Simulation summary

Formula & Space group & Functional & Calculated band gap [eV] \\
\hline
C4H10ClNO3 & P21 & HSE06 & 6.81 \\
La$_2$Au$_4$ZnSn & P$\bar{3}$m1, no. 164 & HSE06 & 0.00 \\
BaPb$_2$S$_3$ & Immm, no. 71 & HSE06 & 2.17 \\
Mo$_2$O$_2$(PO$_4$)(P$_2$O$_7$) & Cc, no. 9 & r²SCAN+U & 1.38 \\
C$_6$H$_{12}$N$_6$O$_{10}$Zn & P$\bar{1}$, no. 2 & HSE06 & 4.08 \\
ZnCoCr$_4$O$_8$ & F$\bar{4}$3m, no. 216 & HSE06 & 4.26 \\
C19H16N4S & P-1 & HSE06 & 2.30 \\
LaGa$_3$SnS$_7$ & P2$_1$/c, no. 14 & HSE06 & 3.04 \\
MgCrCl$_4$ & C2/c, no. 15 & r²SCAN+U+rVV10 & 1.63 \\
YMg2MnH8 & P-3m1 & HSE06 & 2.20 \\
KMgInAs2 & C2/m & HSE06 & 1.29 \\
Sc$_6$C$_2$AsS$_3$ & C2/m, no. 12 & r2SCAN & 0.00 \\